Simulation summary

| Compound | Space group | Method | Result |
|---|---|---|---|
| rock-salt scandium monoarsenide | #225 | r2SCAN | phonon-limited resistivity at 300 K along the best direction in r2SCAN 18.04 μΩ cm |
| Zr2Cu | #139 | r2SCAN | phonon-limited resistivity at 300 K along the best direction in r2SCAN 31.67 μΩ cm; ratio of the highest to the lowest resistivity by direction in r2SCAN 1.31; phonon-limited resistivity at 77 K by Ziman's formula in r2SCAN 6.83 μΩ cm; rise of the phonon-limited resistivity with temperature at 300 K in r2SCAN 0.35 % per K; Drude lifetime of the electrons at 300 K in r2SCAN 9.7 fs; plasma energy in r2SCAN 3.83 eV |
| TaGa3 | I4/mmm | r2SCAN | phonon-limited resistivity at 300 K along the best direction in r2SCAN 24.89 μΩ cm; ratio of the highest to the lowest resistivity by direction in r2SCAN 1.16; phonon-limited resistivity at 77 K by Ziman's formula in r2SCAN 4.12 μΩ cm; rise of the phonon-limited resistivity with temperature at 300 K in r2SCAN 0.36 % per K; Drude lifetime of the electrons at 300 K 30.7 fs; plasma energy in r2SCAN 2.47 eV |
| Zr3NiO | #63 | r2SCAN | phonon-limited resistivity at 300 K along the best direction in r2SCAN 50.33 μΩ cm |